Simulation summary

Compound  Symmetry  Case  Method  Surface energy per unit area [J m-2]
Mo3Pd25In4  No. 221  (111) surface  r²SCAN  1.55
Cs2InGaF6  No. 166  (10-14) surface  r2SCAN+rVV10  0.24
ErNiAl4Ge2  No. 166  (10-17) surface, no spin  LDA  1.33
YRh3  No. 166  (11-26) surface  r²SCAN  1.98